compound; case; method; remark; result
clean α-Al2O3(1-102) surface; "etch step *OH + *OH → *O + H2O(g) (H2O forming from OH and a neighbouring OH; once the site has reacted with 2 HBr), 1.22 nm² cell"; HSE06-D3(BJ)//r²SCAN+rVV10; "not checked against measurements; the initial surface may have a lower form"; "ΔE_rxn (to separated products) 2.84 eV; reaction energy to the adsorbed products, before desorption 1.42 eV"
interstitial F atom beneath the PtSi(011) surface with Si termination; axes b < a < c, the most weakly bound atom of an adsorbed layer of 10.1 F atoms/nm² (8 per cell), with the others left on the surface, most stable site 2.37 to 4.73 Å deep; rev-vdW-DF2; "the layer reconstructs the surface, and other reconstructions may be lower; metastable, as a structure with a displaced host atom lies lower"; "greatest distance moved by a host atom under the combined influence of the cell's F atoms 2.05 Å; elastic energy stored in the cell's host lattice by all its fluorine atoms 4.60 eV"
non-crystalline In-Zn oxide of metal composition In:Zn = 5:1; O atom (neighbours In at 2.07 Å (which has 5 O), In at 2.07 Å (5 O), In at 2.14 Å (5 O)), defect-free, quenched sample 2, 1 eV broadening, energy scale calibrated to ZnO's measured peak; r²SCAN with a full core hole; "such values missed their lab check; a learned potential made the glass"; "oxygen K-edge XAS onset (0.25 Mb cross-section threshold) 531.44 eV; intensity-weighted mean energy of the O K-edge absorption (528–548 eV) 538.20 eV; X-ray absorption peak energy E_p (O K edge, 1st of 3 peaks) 533.2 eV; O K-edge photoabsorption peak location (no. 2 of 3) 537.8 eV; position of the 3rd of 3 oxygen K-edge X-ray absorption peaks 543.3 eV"
transition state of the gas-phase ligand exchange TiHCpCl2 + SiH4 → TiH2CpCl + SiH3Cl; singlet path; ωB97X-D3(BJ); -; "d(Si–Cl) of the forming bond 2.30 Å; forming-bond Si-Cl Mayer BO 0.65"